Simulation summary

Crystal  Case  Theory  Remark  Thermochemical threshold energy at 0 K [eV]
gas-phase dissociative ionization e⁻ + Nb(NtBu)(OH)2 → Nb(OH)2⁺ + NtBu + 2 e⁻  -  PBE0-D3(BJ)//ωB97X-D3(BJ)  not checked against measurements  12.09
gas-phase dissociative ionization e⁻ + MoCl(OEt) → MoCl + OEt⁺ (rearranged) + 2 e⁻  -  PBE0-D3(BJ)//ωB97X-D3(BJ)  not checked against measurements  9.82
the gas-phase dissociative electron attachment e⁻ + Ta(O)Me2 → Ta(O)Me + CH3⁻  -  r²SCAN-D4//ωB97X-D3(BJ)  not checked against measurements  3.38
gas-phase dissociative ionization e⁻ + ZnMe2(PH3) → ZnMe(PH3) + CH3⁺ + 2 e⁻  -  r²SCAN-D4//ωB97X-D3(BJ)  not checked against measurements  13.03
gas-phase ion-pair formation e⁻ + GaH(OMe)2 → GaH(OMe)⁺ + OCH3⁻ + e⁻  -  r²SCAN-D4//ωB97X-D3(BJ)  not checked against measurements  9.43
gas-phase dissociative electron attachment e⁻ + SiMe2(iBu) → SiMe(iBu) + CH3⁻  -  PBE0-D3(BJ)//ωB97X-D3(BJ)  not checked against measurements  2.89
gas-phase ion-pair formation e⁻ + BMe(OiPr) → B(OiPr)⁺ + CH3⁻ + e⁻  -  PBE0-D3(BJ)//ωB97X-D3(BJ)  not checked against measurements  11.08
reaction RuH2Cl(g) + e⁻ → RuHCl⁺(g) + H(g) + 2e⁻  -  ωB97M-V//ωB97X-D3(BJ)  not checked against measurements; a species has a lower, rearranged form  11.04
the gas-phase dissociative electron attachment e⁻ + HfF(NMe2)3 → Hf(NMe2)3 + F⁻  -  B2GP-PLYP-D3(BJ)//ωB97X-D3(BJ)  not checked against measurements  3.75
gas-phase dissociative electron attachment e⁻ + GaCl3(PMe3) → GaCl2(PMe3)⁻ + Cl  -  r²SCAN-D4//ωB97X-D3(BJ)  not checked against measurements  2.42
the gas-phase ion-pair formation e⁻ + InH2(hmds) → InH(hmds)⁺ + H⁻ + e⁻  hmds: bis(trimethylsilyl)amido  ωB97M-V//ωB97X-D3(BJ)  not checked against measurements  8.13
gas-phase dissociative ionization e⁻ + RhCp(PH3) → RhCp⁺ + PH3 + 2 e⁻  -  B2GP-PLYP-D3(BJ)//ωB97X-D3(BJ)  not checked against measurements; a ground state's spin is unsure  8.12
gas-phase dissociative ionization e⁻ + Ru(MeCp)2 → Ru(MeCp) + MeCp⁺ + 2 e⁻  -  B2GP-PLYP-D3(BJ)//ωB97X-D3(BJ)  not checked against measurements; a ground state's spin is unsure  14.17
SbH⁻ formation by electron attachment to gas-phase SbH2 with loss of a neutral hydrogen atom  -  B2GP-PLYP-D3(BJ)//ωB97X-D3(BJ)  not checked against measurements  1.36
the gas-phase dissociative electron attachment e⁻ + PMe2(SMe) → PMe2⁻ + SMe  -  PBE0-D3(BJ)//ωB97X-D3(BJ)  not checked against measurements  2.33
the gas-phase dissociative electron attachment e⁻ + c-C6H12 → C6H11⁻ (SMILES [CH]1CCCCC1) + H  parent molecule: cyclohexane  ωB97M-V//ωB97X-D3(BJ)  not checked against measurements  4.21